Simulation summary

According to binary-encounter-Bethe (BEB) theory on G0W0 levels//ωB97X-D3(BJ), gaseous BCl2(NSi2H6) (name: dichloro(disilylamino)borane) (remark: not checked against measurements) has a total EI cross section (100 eV) of 17.8 Å², a total EI cross section (200 eV) of 13.6 Å², a total EI cross section (500 eV) of 7.74 Å² and a total EI cross section (1000 eV) of 4.63 Å².
At the binary-encounter-Bethe (BEB) theory on G0W0 levels//ωB97X-D3(BJ) level, gaseous SbO(OH) (name: hydroxooxoantimony) (remark: not checked against measurements) shows a total EI cross section (100 eV) of 7.81 Å², a total EI cross section (200 eV) of 6.36 Å², a total EI cross section (500 eV) of 3.81 Å² and a total EI cross section (1000 eV) of 2.33 Å².
At the binary-encounter-Bethe (BEB) theory on G0W0 levels//ωB97X-D3(BJ) level, gaseous BMe2(OMe) (name: methoxydimethylborane) (remark: not checked against measurements) shows a total EI cross section (100 eV) of 12.7 Å², a total EI cross section (200 eV) of 10.1 Å², a total EI cross section (500 eV) of 5.98 Å² and a total EI cross section (1000 eV) of 3.63 Å².
At the binary-encounter-Bethe (BEB) theory on G0W0 levels//ωB97X-D3(BJ) level, gaseous CHF2CH2 (name: 2,2-difluoroethyl radical) (remark: not checked against measurements) shows a total EI cross section (100 eV) of 6.95 Å², a total EI cross section (200 eV) of 6.08 Å², a total EI cross section (500 eV) of 3.86 Å² and a total EI cross section (1000 eV) of 2.42 Å².
According to binary-encounter-Bethe (BEB) theory on G0W0 levels//ωB97X-D3(BJ), gaseous Nb(SiH3)F4 (name: tetrafluoro(silyl)niobium) (remark: not checked against measurements) has a total EI cross section (100 eV) of 12.9 Å², a total EI cross section (200 eV) of 11.1 Å², a total EI cross section (500 eV) of 7.00 Å² and a total EI cross section (1000 eV) of 4.38 Å².
At the binary-encounter-Bethe (BEB) theory on G0W0 levels//ωB97X-D3(BJ) level, gaseous RuO2(OH)2 (name: dihydroxodioxoruthenium) (remark: not checked against measurements) shows a total EI cross section (100 eV) of 11.7 Å², a total EI cross section (200 eV) of 10.2 Å², a total EI cross section (500 eV) of 6.43 Å² and a total EI cross section (1000 eV) of 4.02 Å².
At the binary-encounter-Bethe (BEB) theory on G0W0 levels//ωB97X-D3(BJ) level, gaseous ZrCl4(C2H4) (name: tetrachloro(ethylene)zirconium) (remark: not checked against measurements) shows a total EI cross section (100 eV) of 22.2 Å², a total EI cross section (200 eV) of 17.2 Å², a total EI cross section (500 eV) of 9.91 Å² and a total EI cross section (1000 eV) of 5.96 Å².
At the binary-encounter-Bethe (BEB) theory on G0W0 levels//ωB97X-D3(BJ) level, gaseous MnCl2 (name: manganese dichloride) (remark: not checked against measurements) shows a total EI cross section (100 eV) of 9.94 Å², a total EI cross section (200 eV) of 8.01 Å², a total EI cross section (500 eV) of 4.83 Å² and a total EI cross section (1000 eV) of 2.97 Å².